DFT results

Mo3Si4 [I4/mmm] was studied in r2SCAN, where its shear modulus G equals 175 GPa and its Young's modulus of elasticity equals 418 GPa.